DFT results

a Ge dangling bond (backed by two O and one Ge) near the interface of GeO2 on Ge(001) (model 2), 1.2 Å into the amorphous GeO2 from interface 1 / DFT-r2SCAN (remark: one site in one model; the same calculation in HSE06 missed its lab check) / effective correlation energy U for defect charge q = 0: -0.17 eV
gas-phase reaction Al(NH2)2(NMe2) → Al(NH2)2 + NMe2 / a collision-limit estimate on ωB97M(2)//PBE0-D3(BJ) (remark: not checked against measurements) / upper-bound log10 k(p→∞) at 200 °C, with k in s⁻¹: -23.6 / upper-bound log10 k(p→∞) at 300 °C, with k in s⁻¹: -16.2 / upper-bound log10 k(p→∞) at 400 °C, with k in s⁻¹: -10.9
gaseous W(CO)(NO), name: carbonyl(nitrosyl)tungsten / ωB97M-V//ωB97X-D3(BJ) / W 5d character of the orbital vacated on vertical ionization: 71 % / O 2p character of the orbital vacated on vertical ionization: 15 % / C 2p character of the orbital vacated on vertical ionization: 12 % / root-mean-square (RMS) radius of the orbital from which the electron is removed in vertical ionization: 1.6 Å
gas-phase dissociative ionization e⁻ + YCl2(NHMe) → YCl2 + NHMe⁺ (rearranged) + 2 e⁻ / ωB97M-V//ωB97X-D3(BJ) (remark: not checked against measurements) / Eth (thermochemical, 0 K): 9.98 eV